DFT results

compound	system	theory	remark	lower limit of log10 of the uptake rate on oxidised Mo over that on SiO2 (150 °C)	upper limit of log10 of the uptake rate on oxidised Mo over that on SiO2 (150 °C)
non-crystalline MoO<sub>3</sub> bearing 4.1 surface OH per nm² as a stand-in for the native oxide of Mo metal in comparison with non-crystalline SiO<sub>2</sub> bearing 4.1 surface OH per nm²	initial uptake of trichloro(cyclopentadienyl)hafnium with no inhibitor, precursor at 10 Pa	transition-state theory on rev-vdW-DF2//r2SCAN+rVV10 (no better than guessing on published processes)	this method missed its lab check on sticking probabilities; first steps on ideal surfaces, not a film's selectivity; one patch of a glass that a learned potential made; the limits are for a further step that takes 1 s or no time; the slab has a lower form; this approach missed its lab check on selectivity; uptake on SiO2 may be too low	-0.7	0.6